Calculated properties

* monoclinic GeSi2N4 (space group Pm, monoclinic), under biaxial strain of -2.25% in the (010) plane: HSE06@PBE calculated minimum direct energy gap 5.326 eV
* hexagonal ScInN2 (space group P-6m2, hexagonal), ε_[0001] = +2.4%, uniaxial: DFT (PBE) calculated minimum direct energy gap 0.458 eV
* BaGa2As2 (space group P21/c), -4.5% biaxial strain in the (010) plane, other dimensions held: DFT (PBEsol) calculated minimum direct energy gap 1.193 eV
* chalcopyrite BeGeAs2: PBE0@PBE calculated minimum direct energy gap 2.300 eV